Simulation summary

Within LAK on r2SCAN+rVV10 geometries, Sb-substituted 2H-MoS2 (P63/mmc, 6.25% of the S sublattice, 2.3×10²¹ dopants/cm³) (layered bulk crystal, periodic neutral dopants, pristine r2SCAN+rVV10 cell, no SOC) (remark: not checked against measurements; its carriers are neither clearly free nor bound) is found to have a Sb character of the CBM of 3.1 % and a conduction band edge spin splitting (minority minus majority) of 0.035 eV.